Computed values

1. platinum (#225), close-packed A-step edge (square microfacet) on the (111) face, obtained from the unreconstructed stepped (112) surface with single-layer steps and 6.4 Å terraces: LDA on rescaled PBEsol geometries (remark: the same calculation in r2SCAN+rVV10 missed its lab check) E_step per period along the step 426 meV, step energy per unit length 154.5 meV/Å
2. interstitial H near the interface of HfO2 on GaAs(110), 1.7 Å into the amorphous HfO2 from interface 2, the lower (110) face of GaAs against HfO2, bonded to 1 O at charge +1, bonded to 1 Ga + 1 Hf at charge -1: r²SCAN (remark: one site in one model; one charge is only metastable; the H stays a proton, with its electrons on the stack's own atoms; its depth differs with its charge; the same calculation in HSE06 missed its lab check) thermodynamic charge transition level ε(0/-1) referenced to the GaAs valence band maximum -0.06 eV
3. NH2OH binding to [Co(NH2OH)2(H2O)4]²⁺ in water (giving [Co(NH2OH)3(H2O)3]²⁺ + H2O), ligand, in any protonation state: hydroxylamine: ωB97M-V/C-PCM//B3LYP-D4 with no outer waters (remark: the same calculation in ωB97M-V/SMD missed its lab check) binding constant expressed as log10 K at 25 °C 2.1
4. [Cu(C2H3O2)3]2- in aqueous media, T-shaped, singlet, ligand bound by 3 carboxyl O; ligand, in any protonation state: acetate: ωB97M-V/SMD//B3LYP-D4 with 12 explicit outer waters total outer-water charge (IAO) -0.68 e